## shorted capacitor of tetragonal (P42/nmc) Hf0.5Zr0.5O2 (100) between RuAl(110) electrodes, 8 cation planes thick, ordered alloy, clamped to the polar phase's lattice, pseudocubic indices, fourfold axis in the plane along the polar phase's long axis, CsCl-type RuAl strained to fit the film, abrupt single-domain model, at the narrower of its two interfaces
r²SCAN+rVV10 results
remark: not checked against measurements
distance from the film's outermost cations to the electrode's first plane: 2.54 Å
buckling of the electrode's first plane: 0.59 Å
Bader charge of the nearer half of the electrode: 2.75 e/nm²
mean Bader charge of the film's outermost O: -1.42 e
greatest height of the film's O beyond its outermost cations: 1.25 Å

## alpha-quartz SiO<sub>2</sub> (P3<sub>2</sub>21), Te-on-O substitution, charge +1, spin 1/2, about C1 symmetry, nucleus: O with 2 Si at 1.62 to 1.63 Å, 3.12 Å from the atom with the most spin
HSE06 results
net p spin on the atom (in its PAW sphere): 0.024 electrons

## ClF3 adsorbed on a free monolayer of WS2, coverage 0.72 per nm², intact
r²SCAN+rVV10 results
shortest nonbonded distance from adsorbate Cl to surface S: 2.83 Å
largest change in Cl-F bond length on adsorption: 0.029 Å

## HfO<sub>2</sub>(-111) (monoclinic, clean surface), surface Hf atom (bonded to 6 O, and to F of the adsorbate; 1.1 Å below the adsorbate-free surface's top heavy atom; one of 3 alike) beside reacted TaF5 (split into F4Ta (on Hf and O) and F (on Hf)), adsorption density 0.76 nm⁻²
r²SCAN ΔSCF on r²SCAN+rVV10 geometries results
remark: its lab check passed, but had no case like this; its calibration, in a metal, may not carry over; other products may be lower; less sure for a transition metal in a compound
core-level Hf 4f7/2 binding energy (from the vacuum level of the adsorbate-free surface, calibrated to one measured line): 21.64 eV

## clean (111) surface of aluminum, band of the antisymmetric C-H stretch of CH3 bonded to N (2 modes per cell) at the reacting site after the step SiMe3(NMe2) → SiMe3* + NMe2*, cell covering 1.1 square nanometres
rev-vdW-DF2 results
remark: such values missed their lab check in r2SCAN+rVV10; the product may have lower forms
harmonic wavenumber (intensity-weighted mean): 2948 cm-1

## I41/amd TiO<sub>2</sub> (anatase) as a freestanding (101) slab 6 cation layers thick, 2×1, bare, 1 Y for Ti and 1 interstitial H per cell (39 Å²), dopants in the topmost cation layer
r²SCAN+rVV10 results
remark: not checked against measurements
solution energy (taking up bixbyite Y2O3 and H2O and giving off rutile TiO2): -0.175 eV per Y
change on doping in the vacuum-level step (face near the dopants minus far face): -1.49 eV

## V_O–F pair near the amorphous Al<sub>2</sub>O<sub>3</sub>/β-Ga<sub>2</sub>O<sub>3</sub>(-201) heterointerface, 3.3 Å inside β-phase Ga<sub>2</sub>O<sub>3</sub> from interface #1
r2SCAN results
remark: one site in one model; not checked against measurements
binding energy (positive if bound) relative to a free F atom (charge +1 before and after): 6.53 eV
binding energy (positive if bound) relative to a free F atom (Fermi level at the VBM of β-Ga2O3): 4.25 eV
binding energy (positive if bound) relative to a free F atom (Fermi level at mid-gap of β-Ga2O3): 5.76 eV
binding energy (positive if bound) relative to a free F atom (Fermi level at the CBM of β-Ga2O3): 5.49 eV

## zinc-blende GaAs (F-43m), Ga on As's site next to S on As's site, charge 0, spin 1/2, about C1 symmetry
DD-PBE0 on HSE06 geometries results
remark: sensitive to the k-mesh
net spin on all the As atoms: 0.42 electrons
net spin on all the Ga atoms: 0.58 electrons
net spin on all the S atoms: 0.00 electrons

## Zr-doped MgZnO<sub>2</sub> (Pmc2₁) with 3.12% of the Mg sites replaced by Zr (6.6×10²⁰ cm⁻³), neutral dopants arranged periodically in an ordered alloy, fixed undoped r2SCAN cell, without spin-orbit interaction
LAK on r²SCAN geometries results
remark: the same calculation in HSE06 missed its lab check
rise of the absorption edge (undoped host with as many electrons in rigid bands): 1.094 eV
optical effective mass (undoped host with as many electrons in rigid bands): 0.505 m_e
unscreened plasma energy (undoped host with as many electrons in rigid bands): 1.90 eV

## ordered Hf<sub>0.5</sub>Zr<sub>0.5</sub>O<sub>2</sub> (Pc), S-on-O substitution, polar orthorhombic phase, Hf and Zr in alternate (001) planes, charge -1, at a 3-fold site of O, C1 symmetry, atom: the defect's S, with 2 Zr, 2 Hf and 5 O as neighbours
RPBE at r²SCAN's lattice results
single-atom (Einstein) wavenumber (stiffest axis, with all other atoms held): 482 cm-1

## amorphous As2Se3, reaction As-As + HF → As-F + H-As of one molecule with one As-As bond, at one 2.52 Å bond picked as typical, with the attacked As bonded to 2 Se and 1 As, and the leaving As to 2 Se and 1 As at angles of 93° and 106° to the bond
transition-state theory on r²SCAN+rVV10 results
remark: not checked against measurements; a learned potential made the glass; may be several orders of magnitude too high; the highest of 3 saddles; a higher saddle may lie on the way; no tunnelling or back reaction
log10 of the rate constant in s⁻¹ (once the molecule is beside the bond, 25 °C): -10.5
log10 of the rate per bond in s⁻¹ (in equilibrium with the gas at 1 bar, 25 °C): -16.2

## amorphous In-Ga oxide (In:Ga = 1:1), O atom (bonded to 3 In and 1 Ga; 2.48 Å from the defect) at an O vacancy holding one H (charge -1; as H on metal; the missing O was bonded to 3 In and 1 Ga; nearest metals Ga at 1.9 Å, In at 2.4 Å, In at 2.6 Å, In at 2.7 Å and In at 3.1 Å)
r2SCAN results
remark: such values missed their lab check; a learned potential made the glass; it may ionize in a larger cell; metals trap two of the electrons, and in HSE06 such forms are almost never as stable as charge +1; includes a lasting rearrangement of the glass; the sign means little, as η is near 1
quadrupole coupling C_Q of ¹⁷O: -2.80 MHz
field-gradient asymmetry η: 0.95

## FeCl<sub>2</sub>(10-14) surface, reaction Fe* + TMEDA(g) → Fe(TMEDA)* (TMEDA = tetramethylethylenediamine) at a top Fe atom (originally bonded to 5 Cl), simulation cell with a 1.50 nm² cross-section parallel to the surface
r²SCAN+rVV10 results
remark: not checked against measurements
reaction energy of the ligand's uptake: -1.61 eV

## a-InGaO (In:Ga = 2:1), O atom (bonded to 2 In and 1 Ga; 3.93 Å from the defect) at interstitial H (charge +1; as a hydroxyl; nearest metals In at 2.4 Å, In at 2.4 Å, In at 3.0 Å, Ga at 3.1 Å and Ga at 3.1 Å)
r2SCAN results
remark: such values missed their lab check; a learned potential made the glass
quadrupole coupling C_Q of ¹⁷O: 3.29 MHz
field-gradient asymmetry η: 0.46

## Mn_2 cluster on a 1T-HfS<sub>2</sub> monolayer, lowest-energy isomer identified, without surface reaction
PBEsol results
remark: the same calculation in r2SCAN+rVV10 missed its lab check; a cluster changed between flat and heaped in this method
binding energy per atom against isolated adatoms (positive if bound): -0.36 eV
energy to detach one atom as an isolated adatom: -0.72 eV
binding energy per atom against free atoms (positive if bound): 3.05 eV

## [Co(C<sub>4</sub>H<sub>5</sub>O<sub>6</sub>)(H<sub>2</sub>O)<sub>4</sub>]²⁺ complex in water, octahedral, singlet, ligand bound by 1 alcohol OH and 1 carboxyl O, protonated at alcohol O, carboxyl O and coordinated alcohol O; ligand, in any protonation state: L-tartrate
ωB97M-V/SMD//B3LYP-D4 with no outer waters results
intrinsic atomic orbital charge on Co: 1.50 e
intrinsic atomic orbital charge on the L-tartrate ligand: -0.33 e
mean intrinsic atomic orbital charge per water ligand: 0.21 e
intrinsic atomic orbital charge on the most positive H: 0.461 e

## pristine β-Si<sub>3</sub>N<sub>4</sub>(0001), etch step SF6(g) → F (on 1 Si) + SF5 (on 1 N and 1 Si) (SF6 breaking its S-F bond), computational cell spanning 1.50 nm² in the surface plane
r²SCAN+rVV10 results
remark: not checked against measurements; the surface is metastable, as it has a lower form
adsorption energy before reaction (negative if bound): -0.25 eV
reaction energy (from the separated reactants to the product): -4.44 eV

## zincblende Si<sub>0.5</sub>Ge<sub>0.5</sub> (F-43m), Ni-on-Si substitution, ordered alloy, +1 charge state, total spin 1/2, near-C3v symmetry
DD-PBE0 on HSE06 geometries results
remark: sensitive to the k-mesh
net spin on all the Ge atoms: 0.38 electrons
net spin on all the Ni atoms: 0.38 electrons
net spin on all the Si atoms: 0.24 electrons

## Zn-Zr co-doped h-BN-like AlN (16.7% Zn, 16.7% Zr of cation sites), constrained to be planar, on a wurtzite-phase (0001) template at +2% epitaxial strain, single quasirandom Al<sub>32</sub>Zn<sub>8</sub>Zr<sub>8</sub>N<sub>48</sub> supercell
r²SCAN+rVV10 results
volume per cation site: 21.14 Å³
c/a ratio: 1.377
mean in-plane stress (positive if tensile): -13.0 GPa

## amorphous indium gallium zinc oxide with an atomic ratio of In:Ga:Zn = 10:1:1, O atom (bonded to 3 In at 2.11 to 2.26 Å), defect-free, melt-quenched sample 6
HSE06 on r²SCAN geometries results
remark: such values missed their lab check; a learned potential made the glass; the sign means little, as η is near 1
quadrupole coupling C_Q of ¹⁷O: 2.25 MHz

## HCl on Al/Cu-terminated θ-CuAl<sub>2</sub>(101)
r²SCAN+rVV10//rev-vdW-DF2 results
remark: the same calculation in rev-vdW-DF2 missed its lab check on binding energies
harmonic free energy of adsorption at 10 Pa (200 °C): 0.70 eV
harmonic free energy of adsorption at 10 Pa (300 °C): 0.90 eV
harmonic free energy of adsorption at 10 Pa (400 °C): 1.09 eV

## alpha-Al<sub>2</sub>O<sub>3</sub> (R-3c), Ir interstitial, charge 0, spin 1/2, about C1 symmetry, nucleus: Ir with 5 O at 2.01 to 2.48 Å and 1 Al at 2.18 Å, part of the defect and with the most spin
PBEsol on HSE06 geometries results
remark: transition-metal guests' couplings missed their lab check; this charge is never the stable one; much of the isotropic part may be the PAW potential's error; the PAW potential made test molecules' isotropic parts too large; the orbital term is left out, and may be large; the isotropic part lacks core polarization
isotropic ¹⁹³Ir hyperfine coupling a: -125 MHz

## GaP, complex of an O-on-P substitution and a Mg-on-Ga substitution, charge -1, Cs symmetry, local vibrational mode: the 3rd highest of 3, in a phonon gap
r2SCAN results
remark: its lab check passed, but had no case like this
isotope shift of the harmonic wavenumber (¹⁸O in place of ¹⁶O at the defect's O): -0.8 cm-1
isotope shift of the harmonic wavenumber (²⁶Mg in place of ²⁴Mg at the defect's Mg): -2.4 cm-1

## HCHO* → HCO* + H* on Mo(110) precovered with 6.2 Br/nm², 1.12 nm² of surface per periodic cell
r²SCAN+rVV10//rev-vdW-DF2 results
remark: the same calculation in rev-vdW-DF2 missed its lab check on clean surfaces' barriers; any barrier to entering the layer is left out
energy of the transition state relative to the gas-phase reactant: -1.66 eV